bare β-Si3N4(0001), surface N atom (bonded to 3 Si, and to B of the adsorbate; 0.1 Å below the adsorbate-free surface's top heavy atom) beside intact adsorbed BCl3, coverage 0.67 per nm² by r2SCAN on r2SCAN+rVV10 geometries (remark: the surface is metastable, as it has a lower form; at best metastable, as a reacted form is lower) → atoms-in-molecules (AIM) charge on N in the ground state -2.35 e, net Bader charge of the core-ionized nitrogen atom, core-hole charge included -1.80 e